Compound, Case, Functional, Remark, Infrared intensity per cell for polarization perpendicular to the surface [km/mol]
α-cristobalite SiO2(101) with 4.9 single silanols per nm², "band of the umbrella of CH3 bonded to Si (3 modes per cell) at the reacting site before the step O-SiMe3* + Si2Cl6 → O-Si(SiCl3)Cl2* + SiMe3Cl (earlier: SiMe3(NMe2) binds at O-H and loses NMe2 as HNMe2; SiCl3 = trichlorosilyl), 1.6 nm² cell", DFT-PBEsol, not checked against measurements, 21